{"formula": "TaWV2S8", "sg": "Pmm2", "case": "opposite spins on successive (010) layers", "xc": "r²SCAN+D3(BJ)", "volume [A^3/atom]": 18}
{"formula": "Hf5Ti3Cr6", "sg": "Pm", "xc": "PET-OMat-S (machine-learned potential)", "volume [A^3/atom]": 16}
{"formula": "HfTaGe", "sg": "I4/mmm", "xc": "r²SCAN-L", "volume [A^3/atom]": 18}
{"formula": "Sc6InBAl4N12", "sg": "Cm", "xc": "PET-OMAD-S+D3(BJ) (machine-learned potential)", "volume [A^3/atom]": 12}
{"formula": "HfTi2Zn2Al2", "sg": "C2/m", "case": "(001) in-plane biaxial strain of +0.75%", "xc": "HSE06", "volume [A^3/atom]": 17}
{"formula": "2H-YCuO2", "sg": "P63/mmc", "case": "(0001) in-plane biaxial strain of -1.5%", "xc": "r2SCAN", "volume [A^3/atom]": 15}
{"formula": "Pt3Cu4", "sg": "R3m", "case": "pressurized to 1.5 GPa", "xc": "MEAM (force field)", "volume [A^3/atom]": 13}
{"formula": "FePtNi14", "sg": "Amm2", "case": "(100) in-plane biaxial strain of -0.75%", "xc": "r2SCAN", "volume [A^3/atom]": 11}